Computed values

Task: estimate the HSE06 result for Li on Al's site in wurtzite AlN [P63mc] (charge -1, spin 1/2, about C3v symmetry, nucleus: Al with 4 N at 1.82 to 1.92 Å, 3.77 Å from the atom with the most spin, mean of 6 alike).
Answer: ²⁷Al CQ -6.95 MHz, η_EFG 0.38 and N↑ − N↓ in the atom's Voronoi cell -0.001 electrons